DFT results

Compound & Symmetry & System & Functional & Remark & Result & expt. \\
\hline
Cs2LiAsI6 & P4/mmm & - & r2SCAN meta-GGA & - & average DOS within approximately ±0.2 eV of the Fermi level 0.348 states/eV per atom & - \\
AuHg & No. 194 & - & GGA-PBE & - & average DOS within approximately ±0.2 eV of the Fermi level 0.240 states/eV per atom; average Fermi velocity 11.50 10⁵ m/s; polycrystalline shear modulus in the Voigt-Reuss-Hill approximation 10.39 GPa; aggregate Young's modulus Y (VRH) 29.52 GPa; elastic constant C$_{11}$ 63.43 GPa; elastic constant C$_{12}$ 59.05 GPa & - \\
La$_{3}$Tl & No. 221 & biaxially strained by -2.4% in the (001) plane & DFT-LDA & - & average DOS within approximately ±0.2 eV of the Fermi level 1.366 states/eV per atom; average Fermi velocity 2.693 10⁵ m/s & - \\
CoNi$_{4}$Pd$_{5}$ & No. 187 & at the lattice parameters of CoNi$_{4}$Cu$_{5}$ & LDA (VWN) & - & average DOS within approximately ±0.2 eV of the Fermi level 1.416 states/eV per atom; spin polarization P close to the Fermi level -65.62 %; largest local spin magnetic moment μ$_{spin}$ 1.776 Bohr magnetons & - \\
IrS$_{2}$ (iridium disulfide) & No. 58 & - & GGA-PBE & - & average DOS within approximately ±0.2 eV of the Fermi level 0.794 states/eV per atom & - \\
ZrTiSiGe & No. 6 & - & DFT-LDA & - & average DOS within approximately ±0.2 eV of the Fermi level 0.272 states/eV per atom & - \\
Nb2Ru3Ag & R-3m & - & MS2 & - & average DOS within approximately ±0.2 eV of the Fermi level 1.611 states/eV per atom & - \\
Mn$_{4}$SeTe$_{3}$ & No. 187 & - & r2SCAN meta-GGA & not the ground state & average DOS within approximately ±0.2 eV of the Fermi level 0.474 states/eV per atom; spin polarization P close to the Fermi level 26.94 %; largest local spin magnetic moment μ$_{spin}$ 4.055 Bohr magnetons & - \\
GaAlSb$_{2}$ & No. 12 & biaxially strained by +1% in the (001) plane & r2SCAN meta-GGA & doubtful: the k-mesh, or the interpolation on it, may be too coarse & average DOS within approximately ±0.2 eV of the Fermi level 0.334 states/eV per atom; average Fermi velocity 10.00 10⁵ m/s & - \\
TiWO5 & Amm2 & +3% biaxial strain in the (010) plane, other dimensions held & DFT-LDA & doubtful: the cell's symmetry or starting geometry may have kept it from a lower structure & average DOS within approximately ±0.2 eV of the Fermi level 0.091 states/eV per atom & - \\
NiTi$_{2}$ & No. 225 & - & GGA-PBE & - & average DOS within approximately ±0.2 eV of the Fermi level 1.863 states/eV per atom; average Fermi velocity 1.959 10⁵ m/s & - \\
CoGe (cobalt monogermanide) & No. 221 & - & GGA-PBE & - & average DOS within approximately ±0.2 eV of the Fermi level 0.698 states/eV per atom; spin polarization P close to the Fermi level -44.65 %; largest local spin magnetic moment μ$_{spin}$ 0.757 Bohr magnetons & - \\
ZrVN$_{2}$ & No. 166 & - & TPSS & - & average DOS within approximately ±0.2 eV of the Fermi level 0.506 states/eV per atom; average Fermi velocity 4.208 10⁵ m/s & - \\
hcp nickel & No. 194 & - & GGA-PBEsol & - & average DOS within approximately ±0.2 eV of the Fermi level 2.007 states/eV per atom; spin polarization P close to the Fermi level -83.11 %; largest local spin magnetic moment μ$_{spin}$ 0.599 Bohr magnetons & Ni (fcc, Fm-3m): ordered moment = 0.6 μB (for Ni, 0 K, neutron diffraction) \\
WMo & Ama2 & +2.4% uniaxial strain along [010] & PW91 & - & average DOS within approximately ±0.2 eV of the Fermi level 0.453 states/eV per atom & - \\
HfZrIr$_{6}$B & No. 99 & - & GGA-PBE & - & average DOS within approximately ±0.2 eV of the Fermi level 0.400 states/eV per atom & - \\
HfTi4N5 & I4/m & -4.5% biaxial strain in the (100) plane & WC & - & average DOS within approximately ±0.2 eV of the Fermi level 0.397 states/eV per atom & - \\
TiSTe & No. 156 & - & DFT-LDA & - & average DOS within approximately ±0.2 eV of the Fermi level 0.453 states/eV per atom & - \\
Si$_{7}$C & No. 215 & - & rSCAN & - & average DOS within approximately ±0.2 eV of the Fermi level 0.035 states/eV per atom & - \\
In$_{2}$O$_{2}$Te & No. 139 & at the lattice parameters of Bi$_{2}$O$_{2}$Te & GGA-PBEsol & - & average DOS within approximately ±0.2 eV of the Fermi level 0.411 states/eV per atom & - \\
NiCu3 & Cmmm & -1.2% biaxial strain in the (100) plane & r2SCAN meta-GGA & - & average DOS within approximately ±0.2 eV of the Fermi level 0.470 states/eV per atom; average Fermi velocity 5.245 10⁵ m/s & - \\
CdGeNSb & No. 156 & at the lattice parameters of CdTiNSb & MS2 & doubtful & average DOS within approximately ±0.2 eV of the Fermi level 0.043 states/eV per atom & - \\
SnMoSe$_{4}$ & No. 187 & at the lattice parameters of SnMoS$_{4}$ & LAK & - & average DOS within approximately ±0.2 eV of the Fermi level 0.265 states/eV per atom & - \\
rock-salt zirconium nitride & - & - & WC & - & average DOS within approximately ±0.2 eV of the Fermi level 0.327 states/eV per atom; average Fermi velocity 10.35 10⁵ m/s & - \\